Calculations on the (120) TB in MnP-type NiSi with r²SCAN yield a largest cavity radius, center to nearest nucleus of 2.08 Å.